{"compound": "CuHg2BSe4", "space_group": "I-4", "method": "HSE", "net magnetic moment [μB/atom]": 0.00}
{"compound": "CuAg9", "space_group": "C2/m", "method": "r²SCAN", "net magnetic moment [μB/atom]": 0.00}
{"compound": "Ba2PO3N", "space_group": "Pnma", "method": "r²SCANh", "net magnetic moment [μB/atom]": 0.00}
{"compound": "cadmium tetrabromoaluminate (CdAl2Br8)", "space_group": "Pc", "method": "r²SCAN+rVV10", "net magnetic moment [μB/atom]": 0.00}
{"compound": "barium zinc oxide (BaZnO2)", "space_group": "Cmcm", "method": "r²SCAN", "net magnetic moment [μB/atom]": 0.00}
{"compound": "KCaPt6B2", "space_group": "P6/mmm", "method": "r²SCAN+rVV10", "net magnetic moment [μB/atom]": 0.00}
{"compound": "zinc orthogermanate (Zn2GeO4)", "space_group": "Pnma", "method": "r²SCAN+rVV10", "net magnetic moment [μB/atom]": 0.00}
{"compound": "Ag8Hg3Ge4WO16", "space_group": "P1", "method": "r²SCAN", "net magnetic moment [μB/atom]": 0.00}
{"compound": "NaUCl6", "space_group": "P-31c", "method": "r²SCAN+rVV10", "remark": "the magnetic order is undecided", "net magnetic moment [μB/atom]": 0.12}
{"compound": "Cs8Hg7RuH8F48", "space_group": "P1", "method": "r²SCAN", "remark": "the magnetic order is undecided", "net magnetic moment [μB/atom]": 0.05}
{"compound": "Ni6Cd2CN", "space_group": "P4/mmm", "method": "r²SCAN", "net magnetic moment [μB/atom]": 0.00}
{"compound": "Mg32Pt16ZnSn15", "space_group": "Fmm2", "method": "r²SCAN", "net magnetic moment [μB/atom]": 0.00}